DFT results

transition-state theory on optB88-vdW//r²SCAN+rVV10 (no better than guessing on published processes) predicts that the initial uptake of MoOCl4 after the inhibitor (dimethylamino)trimethylsilane (100 Pa; a layer with a one-molecule gap in each cell wherever it stays) on clean Mo(110) surface versus an a-SiO2 surface with 4.1 OH groups per nm² (partial pressure of the precursor: 10 Pa) (remark: r2SCAN+rVV10 missed its lab check on sticking probabilities; first steps on ideal surfaces, not a film's selectivity; one patch of a glass that a learned potential made; the slab has a lower form; this approach missed its lab check on selectivity; uptake on Mo(110) may be too high) has a decadic logarithm of the uptake rate ratio r(Mo(110))/r(SiO2) at 250 °C of 6.2.